Computed values

- monoclinic CSc$_{6}$Si (space group #10): DFT-PBEsol formation energy -0.19 eV/atom
- monoclinic NbS$_{4}$Ta (space group #10): SevenNet-0 (machine-learned potential) (remark: doubtful: it includes the strain energy of another functional's geometry) formation energy -1.00 eV/atom
- tetragonal Ru$_{2}$V$_{3}$ (space group #123): DFT (LDA) (remark: doubtful: it includes the strain energy of another functional's geometry) formation energy -0.25 eV/atom
- orthorhombic IrMoRhW (space group #47): DFT (LDA) formation energy -0.27 eV/atom
- monoclinic CdPbSSe (space group #10): DFT-r2SCAN formation energy -0.60 eV/atom
- rhombohedral CsSbTe$_{2}$ (space group #160): WC (remark: doubtful: it includes the strain energy of another functional's geometry) formation energy -0.51 eV/atom
- tetragonal GeInMg$_{2}$Sr (space group #107): DFT-PBEsol formation energy -0.40 eV/atom
- monoclinic Au$_{2}$HgSSiTe$_{3}$ (space group #8): DFT-PBEsol formation energy -0.06 eV/atom
- orthorhombic Cu$_{2}$Lu$_{2}$PbSe$_{6}$Sr (space group #38): MACE-MPA-0 (machine-learned potential) formation energy -1.27 eV/atom
- tetragonal CdMgY$_{6}$Zn$_{4}$ (space group #123): DFT-r2SCAN formation energy -0.36 eV/atom
- tetragonal Ir$_{3}$V$_{2}$Zn (space group #123): MACE-MPA-0 (machine-learned potential) formation energy -0.44 eV/atom
- rhombohedral In$_{2}$MgO$_{6}$Si (space group #148): DFT-r2SCAN formation energy -2.35 eV/atom
- monoclinic MgO$_{4}$SnZn$_{2}$ (space group #10): MS-B86bl (remark: doubtful: it includes the strain energy of another functional's geometry) formation energy -1.25 eV/atom
- orthorhombic Co$_{3}$FeNi (space group #25): MACE-MPA-0 (machine-learned potential) (remark: not the ground state) formation energy 0.02 eV/atom
- orthorhombic Br$_{3}$Cl$_{4}$Cs$_{4}$Ge$_{2}$I (space group #38): rSCAN (remark: doubtful: it includes the strain energy of another functional's geometry) formation energy -1.58 eV/atom
- tetragonal Hf$_{4}$InPd$_{5}$ (space group #123): DFT-PBEsol formation energy -0.62 eV/atom
- orthorhombic Pd$_{2}$YZn (space group #51): LAK (remark: doubtful: it includes the strain energy of another functional's geometry) formation energy -0.60 eV/atom
- NbMnNiAl (space group F-43m): RPA@PBEsol (remark: doubtful: it includes the strain energy of another functional's geometry) formation energy -0.27 eV/atom
- monoclinic HfTa$_{2}$W$_{8}$ (space group #12): vdW-DF-cx (remark: doubtful: it includes the strain energy of another functional's geometry) formation energy -0.04 eV/atom
- trigonal C$_{6}$Ta$_{3}$Ti$_{2}$W (space group #164): PET-OMAD-S (machine-learned potential) formation energy -0.67 eV/atom
- orthorhombic AlF$_{5}$V (space group #71): RPA@r2SCAN formation energy -3.39 eV/atom
- Na2LiWO3H3 (space group R3): DFT-PBEsol formation energy -1.24 eV/atom
- trigonal AlGa$_{7}$Se$_{7}$Te (space group #156): BEEF-vdW (remark: doubtful: it includes the strain energy of another functional's geometry) formation energy -0.56 eV/atom
- monoclinic Al$_{6}$As$_{6}$GaN (space group #8): DFT-PBEsol formation energy -0.45 eV/atom
- orthorhombic BaGa$_{5}$Ni$_{2}$ (space group #71): DFT-r2SCAN formation energy -0.46 eV/atom
- tetragonal Nb$_{3}$Pt$_{4}$ (space group #139): DFT-PBEsol formation energy -0.60 eV/atom
- orthorhombic Hf$_{2}$O$_{6}$PbSr (space group #51), Pmma order with 33% unlike pairs: DFT (LDA) (remark: doubtful: it includes the strain energy of another functional's geometry) formation energy -3.44 eV/atom
- monoclinic IrSe$_{4}$Sn (space group #10): r2SCAN+D3(BJ) formation energy -0.42 eV/atom
- monoclinic C$_{4}$Cr$_{2}$TaZr (space group #10): r2SCAN+rVV10 (remark: not the ground state) formation energy -0.40 eV/atom
- Fe4IrAl5 (space group P4/mmm): DFT-PBEsol formation energy -0.49 eV/atom
- rhombohedral LiO$_{6}$Pb$_{2}$Sc (space group #146): DFT-r2SCAN formation energy -1.89 eV/atom
- monoclinic AuHf$_{4}$Pd$_{3}$ (space group #6): r2SCAN+D3(BJ)-ATM formation energy -0.62 eV/atom